Calculated properties

When the tetragonal CaBa8(110) surface (space group I4/mmm) (9.0 Å film) is calculated with r2SCAN+SOC (remark: doubtful: it includes the strain energy of another functional's geometry), the surface energy is 0.32 J/m2.
When the monoclinic NiPd2(001) surface (space group C2/m) (11.6 Å film) is calculated with HSE06 (remark: doubtful: it includes the strain energy of another functional's geometry), the surface energy is 1.02 J/m2.
When the (100) surface of Mg2Sn2GeO8 (space group C2/m) (15.0 Å film) is calculated with HISS (remark: doubtful: it includes the strain energy of another functional's geometry), the surface energy is 0.78 J/m2.
We ran HSE06 on the rhombohedral Ga3In2PSb4(11-20) surface (space group R3m) (4.3 Å film) (remark: doubtful: it includes the strain energy of another functional's geometry) and found that its surface energy is 0.32 J/m2.